DFT results

a TaCu(11-20) slab [R-3m, No. 166] (6.9 Å film) was studied in ADP (force field), where its γ$_{surf}$ equals 2.21 J/m².
Sc$_{4}$AlInN$_{6}$ [C2, No. 5] was studied in PET-OMat-S (machine-learned potential), where its bulk modulus B equals 194 GPa.